Simulation summary

parawollastonite-type CdSiO3
functional: DFT-r2SCAN
remark: doubtful
harmonic average of the effective mass of holes over crystal directions: 3.633 m_0

rhombohedral Y3ScO6 (R3), +0.8% uniaxial deformation along [0001]
functional: DFT-r2SCAN
remark: doubtful
harmonic average of the effective mass of holes over crystal directions: 2.525 m_0